First-principles data

With r²SCAN ΔSCF on r²SCAN+rVV10 geometries, we obtain for a surface Ga atom (bonded to 4 O, and to Cl of the adsorbate; 0.3 Å below the adsorbate-free surface's top heavy atom) beside reacted ZrCl4 (split into Cl3Zr (on Ga and O) and Cl (on Ga)) on pristine (010) facet of β-phase Ga2O3 (θ = 0.73 nm⁻²) (remark: its lab check passed, but had no case like this; the surface is metastable, as it has a lower form; other products may be lower) a Ga 2p3/2 binding energy shift relative to the substrate peak of 0.13 eV, a Ga 2p3/2 BE shift from the substrate line (initial-state part only) of 0.19 eV and a Ga 2p3/2 core-level shift from the substrate line (final-state part only) of -0.06 eV.